formula  symmetry  method  result
LiEu2IrO6  P21/c  r2SCAN  Eu 5d PDOS at EF (states/eV/Eu atom) 0.053; Eu 4f PDOS at EF (states/eV/Eu atom) 2.52; Ir 5d PDOS at EF (states/eV/Ir atom) 0.74; O 2p PDOS at EF (states/eV/O atom) 0.14
Cs₃LiNp₃S₈  R-3m  r²SCAN+rVV10  energy separation to the next valence band of the same spin 0.00 eV